DFT results

Crystal  Space group  Case  Method  Remark  Result
Y3TlN  Pm-3m  -  r2SCAN  -  shear modulus G 68 GPa; Young's modulus (Y) 164 GPa
ordered In0.125Ga0.875N  Cm  neutral vacant nitrogen site (Va_N)  r2SCAN  unsure  net magnetic moment of the vacancy supercell relative to the pristine supercell 0.00 Bohr magnetons
Sc4TiN5  C2/m  -  r2SCAN  -  net magnetic moment μ 0.00 μ_B/atom
beta-manganese(II) pyrovanadate  C2/m  -  r2SCAN+U  -  enthalpy of formation -2.33 eV/atom
A15 Mo3Pt  Pm-3n  (321) surface  r2SCAN+rVV10  -  surface energy per unit area 3.27 J/m²
LiSiF5  C2/c  -  r2SCAN+rVV10  -  average volume per atom 12.0 Å³/atom
BaZn(CN2)2  Pbca  -  the study of doping limits (r2SCAN+rVV10, against HSE06's band edges)  -  n-type doping limit (E_CBM − EF) 1.445 eV; p-type pinning energy relative to the VBM 1.02 eV
Hf4SiN3  P6_3/mmc  (10-12) facet  r2SCAN  -  WF 3.36 eV
Ca6Pd5  C2/m  -  r2SCAN  -  enthalpy of formation -0.60 eV/atom
Ba2NpNbO6  C2/m  -  r2SCAN  -  average volume per atom 15.7 Å³/atom
Cs2Si2Se5  C2/c  (100) surface  r2SCAN+rVV10  -  ionization potential (IP) 5.15 eV
Y17Bi6InO36  P1  (210) surface  r2SCAN  -  surface energy per unit area 0.96 J/m²
Ca4Pd3Cu  Pmm2  -  revTPSS  -  net magnetic moment μ 0.00 μ_B/atom
La4Ru  C2/m  -  r2SCAN  -  compression modulus 26 GPa
Sr7AgSn8F48  I4/mmm  -  r2SCAN0  -  computed energy gap 4.08 eV
BiSe2 (bismuth diselenide)  C2/m  orbitals: Bi Se  r2SCAN+D3  -  E_exf 25.5 meV/Å^2; proportion of bismuth s states at the top of the valence band of a free-standing single layer 5 %; monolayer VBM Bi(p) fraction 2 %; proportion of selenium s states at the top of the valence band of a free-standing single layer 0.00 %; monolayer VBM Se(p) fraction 92 %; Bi s-orbital character of the CBM in the freestanding monolayer 3 %
Zr5TiN6  C2/m  single niobium impurity atom  r2SCAN  -  solution enthalpy ΔH_sol of niobium -1.61 eV; Nb dissolution enthalpy under solute-saturated conditions 0.03 eV; misfit volume of Nb 1.9 Å3
Ba2CaTeO6  Fm-3m  (110) surface  r2SCAN  -  surface energy per unit area 1.24 J/m²
La3Zn9Al2  Immm  -  r2SCAN+rVV10  -  shear modulus G 39 GPa; Young's modulus (Y) 100 GPa
YAl2  I41/amd  -  r2SCAN  -  average volume per atom 22.6 Å³/atom
LaNi  Cmcm  spin polarisation off  r2SCAN  -  ρ_calc 7.22 g/cm3; energy of cohesion 4.56 eV/atom; density of states at the Fermi level 0.787 per eV per atom
SrPt7(SO4)8  P-1  (010) facet  r2SCAN  -  surface energy per unit area 0.51 J/m²
Ag3PS4 (silver orthothiophosphate)  Pmn2_1  platinum substitutional on silver (Pt_Ag)  the study of a defect in HSE06 (with r2SCAN's lattice and size correction)  -  donor ionisation energy EC − ED calculated with HSE06 1.71 eV; defect acceptor ionization energy EA − EV calculated with HSE06 1.20 eV; HSE06 trap depth of the deepest defect level, relative to the nearest band edge 1.06 eV
Ta54F  P-4m2  spin polarisation off  r2SCAN  -  enthalpy of formation -0.03 eV/atom
Ca4Ti4O11  P1  (001) surface  r2SCAN  -  surface energy per unit area 1.10 J/m²
NdCo3Ni3Ge4  P-6m2  spin polarisation off  r2SCAN  -  enthalpy of formation -0.33 eV/atom
Sr24Nb15O60(PO4)  R3m  -  HSE06  -  computed energy gap 5.83 eV
Zr3GeO8  P-43m  neutral vacant oxygen site (Va_O)  r2SCAN  -  net magnetic moment of the vacancy supercell relative to the pristine supercell 0.00 Bohr magnetons
L21 Fe2CrAl  -  (110) facet  r2SCAN  -  r²SCAN ΔE_ads(O) -1.49 eV; r²SCAN ΔE_ads(N) -1.85 eV; E_ads(N) − E_ads(O) (r2SCAN) -0.354 eV
ZnGa4P4S  R3m  -  the study of doping limits (r2SCAN, against HSE06's band edges)  -  n-type doping limit (E_CBM − EF) 0.848 eV; p-type pinning energy relative to the VBM 0.07 eV
Ti7Ta8PtC16  P-1  -  r2SCAN  -  ρ_calc 10.51 g/cm3; ΔE vs. competing phases 148 meV per atom; energy of cohesion 7.71 eV/atom; density of states at the Fermi level 0.31 per eV per atom
Ba4GeP4  P-43n  -  r2SCAN+rVV10  -  enthalpy of formation -1.15 eV/atom